cubic TcTeS (F4̄3m, No. 216) | DFT (r2SCAN) | calculated band gap including spin-orbit coupling 0.00 eV
tetragonal Y₂Pt₃InGa₄ (P4̄m2, No. 115) | DFT (r2SCAN) | calculated band gap including spin-orbit coupling 0.00 eV
tetragonal MgPt₈ (I4/mmm, No. 139) | DFT (r2SCAN) | calculated band gap including spin-orbit coupling 0.00 eV
monoclinic Nb₂NiTe₂Se₄ (C2/m, No. 12) | hybrid DFT (HSE06) | calculated band gap including spin-orbit coupling 0.00 eV
Sc2TaN3 (Pnma) | hybrid DFT (HSE06) | calculated band gap including spin-orbit coupling 0.00 eV
tetragonal Ir₂VSi (P4/mmm, No. 123) | DFT (r2SCAN) | calculated band gap including spin-orbit coupling 0.00 eV
hexagonal Pu₃PtIn₃Ge₂ (P6̄2m, No. 189) | DFT (r2SCAN) | calculated band gap including spin-orbit coupling 0.00 eV
Zr4Co2In3Sn2 (P2/m) | DFT (r2SCAN) | calculated band gap including spin-orbit coupling 0.00 eV
cubic Sr₈CaCu₄Re₃O₂₄ (Pm3̄m, No. 221) | r²SCAN+U | calculated band gap including spin-orbit coupling 1.04 eV
orthorhombic Mg₅InSn₂ (Immm, No. 71) | DFT (r2SCAN) | calculated band gap including spin-orbit coupling 0.00 eV
monoclinic Pd₂Cu₂Au₃ (C2/m, No. 12) | DFT (r2SCAN) | calculated band gap including spin-orbit coupling 0.00 eV
orthorhombic HfPd₂Pt₅ (Fmmm, No. 69) | DFT (r2SCAN) | calculated band gap including spin-orbit coupling 0.00 eV